DFT results

| Crystal | Space group | Functional | Mean mass of the heavier carrier [mₑ] |
|---|---|---|---|
| InGa2Se3 | Cm | r2SCAN+rVV10 | 0.36 |